Calculated properties

reaction CpH* → (Cp)* + H* on Al-terminated D023-ZrAl3(110) | rev-vdW-DF2 (remark: not checked against measurements) | ΔE of reaction with adsorbates at infinite separation -0.21 eV
HfZrO4 in Pc, Al on Hf's site next to Al on Hf's site, polar orthorhombic phase, Hf and Zr in alternate (001) planes, charge -1, spin 1/2, about C1 symmetry, nucleus: O with 1 Al at 1.86 Å, 1 Zr at 2.17 Å and 1 Hf at 2.26 Å, 2.86 Å from the atom with the most spin | DFT-HSE06 (remark: this charge is never the stable one) | PAW-sphere p spin population of the atom 0.027 electrons